Computed values

Cr2Ni3AuPd2 in Fmmm was studied in PBEsol, where its energy of mixing from CrAu2Pd and CrNi2Pd in the P4/mmm structure equals 57.63 meV/atom, its Poisson's ratio (Hill average) equals 0.292, its longitudinal speed of sound in a polycrystal equals 5.382 km/s, its transverse speed of sound in a polycrystal equals 2.915 km/s and its elastic Debye temperature equals 413.0 K. CrNiAuPd in Pmmm was studied in LDA (remark: doubtful: it includes the strain energy of another functional's geometry), where its energy of mixing from CrAu2Pd and CrNi2Pd in the P4/mmm structure equals 45.24 meV/atom.